Q: What does r2SCAN+rVV10 give for Al2Se2Te in I4_1md?
A: The formation energy per atom is -0.85 eV/atom.